{"formula": "Ti₃Nb₃Sb₂", "sg": "No. 155", "xc": "DFT (PBE)", "bulk modulus [GPa]": 144}
{"formula": "Sr₂CoNbO₆", "sg": "No. 225", "xc": "r2SCAN+U", "formation energy [eV/atom]": -2.80}
{"formula": "cubic GeTe", "xc": "hybrid DFT (HSE06)", "computed least direct gap [eV]": 0.43}
{"formula": "K₂Ti₃CuAs₄", "sg": "No. 21", "xc": "the learned potential PET-MAD, at its own relaxed structure and not DFT's", "volume in a learned potential, at its own relaxed structure [Å³ per atom]": 24.10, "formation energy in a learned potential, at its own relaxed structures [eV per atom]": -0.770, "energy above rivals in a learned potential, at its own relaxed structures [meV per atom]": 94}
{"formula": "MnRuAs", "sg": "No. 129", "xc": "DFT (r2SCAN)", "density [g/cm³]": 8.05, "energy above competing phases [meV/atom]": 34, "cohesive energy [eV/atom]": 4.48, "states at Fermi level [per eV per atom]": 0.44}
{"formula": "PbYCl₅", "sg": "No. 19", "xc": "r2SCAN+rVV10", "computed band gap [eV]": 4.37}
{"formula": "A15 Nb₃Ir", "xc": "DFT (r2SCAN)", "density [g/cm³]": 11.46, "cohesive energy [eV/atom]": 7.09, "states at Fermi level [per eV per atom]": 0.54, "measured": "density = 11.52 g/cm³"}
{"formula": "BaAuAlSi₂", "sg": "No. 44", "xc": "DFT (r2SCAN)", "volume [Å³/atom]": 21.2}
{"formula": "FeZrI₄Br₂", "sg": "No. 12", "xc": "r2SCAN+U", "computed least direct gap [eV]": 1.76}
{"formula": "KSn₂P₂", "sg": "No. 194", "xc": "DFT (r2SCAN)", "volume [Å³/atom]": 26.5}
{"formula": "CaMn₂Ge₂", "sg": "No. 139", "case": "double counting: fixed, kelvin: 600", "xc": "PBEsol+DMFT at 600 K with a fixed double counting, paramagnetic", "paramagnet's gap by DMFT [eV]": 0.0, "paramagnet's largest lasting local moment along one axis by DMFT [μB]": 3.2, "largest instantaneous local moment along one axis by DMFT [μB]": 3.45}
{"formula": "AuBP₂", "sg": "No. 138", "xc": "DFT (r2SCAN)", "density [g/cm³]": 6.67, "cohesive energy [eV/atom]": 4.40}
{"formula": "scheelite-type CaZnF₄", "xc": "DFT (PBE)", "computed band gap [eV]": 5.15}
{"formula": "BaCuSi₂O₆", "sg": "No. 123", "xc": "DFT (r2SCAN)", "formation energy [eV/atom]": -2.67}
{"formula": "K₄Pt₃Ge₅", "sg": "No. 146", "case": "no spin", "xc": "DFT (r2SCAN)", "volume [Å³/atom]": 25.9}
{"formula": "Ca₄AuHg₃", "sg": "No. 123", "xc": "DFT (r2SCAN)", "density [g/cm³]": 7.74, "energy above competing phases [meV/atom]": 15, "cohesive energy [eV/atom]": 2.29, "states at Fermi level [per eV per atom]": 0.55}
{"formula": "YbOs2Si", "sg": "Cmcm", "xc": "DFT (r2SCAN)", "volume [Å³/atom]": 16.2}
{"formula": "KNbMoO6", "sg": "Pm", "xc": "DFT (r2SCAN)", "magnetic moment [μB/atom]": 0.00}
{"formula": "Cs₂Pt", "sg": "No. 194", "xc": "DFT (r2SCAN)", "density [g/cm³]": 6.71, "energy above competing phases [meV/atom]": 66, "cohesive energy [eV/atom]": 2.43}
{"formula": "TiVO₂", "sg": "No. 166", "case": "no spin", "xc": "DFT (PBE)", "formation energy [eV/atom]": -1.85}
{"formula": "CsMnZrAsS₂", "sg": "No. 63", "xc": "r2SCAN+rVV10", "formation energy [eV/atom]": -1.34}
{"formula": "YCuOSe", "sg": "No. 129", "xc": "an optimally tuned hybrid (PBE-based)", "tuned share of exact exchange at short range [%]": 28.4, "spread of the Wannier function that it's tuned on [Å²]": 2.44}
{"formula": "Mg₃Ni₄O₈", "sg": "No. 166", "xc": "r2SCAN+U", "largest atomic moment [μB]": 1.70, "magnetisation [T]": 0.00, "lead of parallel spins over the best other order [meV per magnetic atom]": -4}
{"formula": "KInOF₂", "sg": "No. 123", "xc": "DFT (r2SCAN)", "formation energy [eV/atom]": -2.48}